Calculated properties

compound, space group, system, functional, remark, result
beta-Si3N4, P63/m, "Mg on Si's site next to Si on N's site, on the N site with 3 Si neighbours at a mean 1.73 Å, net spin 1 μB at charge 0 and 0 μB at charge -1, in a metastable form at charge -1", DD-r²SCAN, such values missed their lab check, "vertical emission energy for recombination of a conduction band electron with the defect in charge state 0 1.51 eV; vertical photoionization energy for electron emission from charge state -1 3.32 eV; vertical transition energy for radiative hole capture, initial charge state -1 3.64 eV; vertical optical ionization energy, hole to the valence band, initial charge state 0 5.44 eV"
c-Si, -, "defect pair of iron at an interstitial site and a substitutional indium atom, overall spin moment 4 μB when the defect charge is +1, 3 μB when it is 0", DD-r²SCAN, such values missed their lab check, "vertical emission energy for recombination of a conduction band electron with the defect in charge state +1 0.96 eV; vertical photoionization energy for electron emission from charge state 0 1.11 eV; vertical optical ionization energy, hole to the valence band, initial charge state +1 0.19 eV"